DFT results

Within r²SCAN with the gap of HSE06, with independent particles, Pb3MoO6 (P-1) (gap: HSE06, wavelength: 200, period: 100, width: 30, height: 150) is found to have an index of refraction of the film at 200 nm of 2.37 and a k_film(200 nm) of 1.37.
Sc₄SnSb₃ (Pm3̄m) (gap: HSE06, wavelength: 200, period: 100, width: 30, height: 150) was studied in r²SCAN, with independent particles, where its index of refraction of the film at 200 nm equals 1.54 and its k_film(200 nm) equals 2.15.